Simulation summary

reaction Ir(EtCp)(chd)* → Ir(EtCp)* + chd* on Ir(211) precovered with 5.5 H per nm², 1.82 nm² cell, chd: 1,3-cyclohexadiene | RPBE//rev-vdW-DF2 (remark: DFT didn't follow the whole path; the saddle is mainly another motion than the bond's breaking) | TS energy vs. gas-phase reactant: 1.18 eV